Computed values

| formula | space group | case | theory | Si-Se bond length (most elongated bond of this type) under a tensile strain of 0% [angstrom] | Si-Se bond length (most elongated bond of this type) under a tensile strain of 1% [angstrom] | Si-Se bond length (most elongated bond of this type) under a tensile strain of 2.5% [angstrom] | Si-Se bond length (most elongated bond of this type) under a tensile strain of 3.1% [angstrom] | Si-Se bond length (most elongated bond of this type) under a tensile strain of 3.8% [angstrom] | Si-Se bond length (most elongated bond of this type) under a tensile strain of 4.1% [angstrom] |
|---|---|---|---|---|---|---|---|---|---|
| Si (silicon) | Fd$\bar{3}$m | ordered alloy with Se on 1 of 16 Si sites, neutral Si15Se cell of symmetry F-43m, in tension along [111], other stresses relaxed | DFT-r2SCAN | 2.546 | 2.587 | 2.669 | 2.714 | 2.762 | 2.786 |